{"compound": "the reaction Ru(Me-amd)2(CO)2* → Ru(Me-amd)(CO)2* + Me-amd* on Ru(10-15)", "system": "Me-amd: N,N'-dimethylacetamidinate", "method": "rev-vdW-DF2", "remark": "this method puts whole depositions too far uphill", "energy change of the surface reaction, each species adsorbed on its own [eV]": -1.55}
{"compound": "reaction of adsorbed NH3 with adsorbed F to give adsorbed NH2 and adsorbed HF on Mo(110) pre-covered with 7.1 F atoms per nm²", "system": "1.12 nm² surface supercell", "method": "r2SCAN+rVV10//rev-vdW-DF2", "remark": "not checked against measurements; the layer rearranges into a higher form than its reference, and a lower one may exist; an adsorbed state may be short-lived", "energy change of the surface reaction, each species adsorbed on its own [eV]": 0.79}